Computed values

Within DFT-r2SCAN, Ba2SrTi2O7 (space group R-3m) is found to have a net magnetic moment μ of 0.00 μ_B/atom.

Ru3Zn2Al2 (space group I4/mmm) was studied in DFT-r2SCAN, where its net magnetic moment μ equals 0.00 μ_B/atom.

Within DFT-PBEsol, antiperovskite La3AlN is found to have a net magnetic moment μ of 0.00 μ_B/atom.

Sr4AuAsS2 (space group I4/mmm) was studied in DFT-r2SCAN, where its net magnetic moment μ equals 0.00 μ_B/atom.